DFT results

Task: estimate the DFT (PBEsol) result for In8SbPAs6 in #8 (remark: doubtful: it includes the strain energy of another functional's geometry).
Answer: enthalpy of mixing ΔH_mix from the Cm end members In4PAs3 and In4SbAs3 4.342 meV per atom